| Compound | Space group | Case | Functional | Remark | Result |
|---|---|---|---|---|---|
| La$_3$YO$_6$ | Cm, monoclinic | - | r2SCAN meta-GGA | - | mean distance from La to its 7 nearest neighbours 2.516 Å; mean distance from Y to its 7 nearest neighbours 2.445 Å |
| Sr$_2$ZnTe$_2$F$_2$ | P-4m2, tetragonal | - | DFT-LDA | - | elastic constant C33 66.73 GPa; elastic constant C44 34.07 GPa; Poisson's ratio (Hill average) 0.279; longitudinal speed of sound in a polycrystal 4.105 km/s; transverse speed of sound in a polycrystal 2.271 km/s; elastic Debye temperature 266.3 K |
| TiVC | Cmmm, orthorhombic | - | HISS | - | density of states within about 0.2 eV of the Fermi level 0.390 states/eV per atom |
| WTi2Si6 | C222 | - | DFT-LDA | - | calculated band gap 0.00 eV |
| ZnSiN2 | R3m | - | optB88-vdW | - | bulk modulus 168 GPa |
| WRh | Pmma, orthorhombic | - | r2SCAN meta-GGA | - | density of states within about 0.2 eV of the Fermi level 0.722 states/eV per atom; mean Fermi velocity 5.154 10⁵ m/s; Drude plasma energy (mean over directions) 6.766 eV; resistivity times mean free path, ρλ (mean over directions) 6.803 10⁻¹⁶ Ω m² |
| Sn$_6$S$_2$Se$_3$Te | P2/m, monoclinic | - | DFT (PBEsol) | - | formation energy -0.42 eV per atom |
| Hf2SnS6 | P-3m1 | at 1.5 GPa | PET-MAD-S 1.6+D3(BJ) (machine-learned potential) | without LO-TO splitting | highest zone-center phonon 374 cm⁻¹ |
| Cs2AuI | R3m | - | r2SCAN meta-GGA | - | formation energy -1.09 eV per atom |
| Y$_2$AgSi | Amm2, orthorhombic | - | DFT (PBEsol) | - | volume 22.9 Å³ per atom |
| HgGaI | P3m1, trigonal | - | rev-vdW-DF2 | - | density 6.697 g/cm³; mean distance to the nearest neighbour 3.041 Å; lattice constant a 4.619 Å; lattice constant c 5.332 Å; mean distance from the I site to its 3 nearest neighbours 3.137 Å |
| Mg$_2$Ga$_2$O$_5$ | R3m, rhombohedral | - | SevenNet-l3i5 (machine-learned potential) | - | bulk modulus 147 GPa |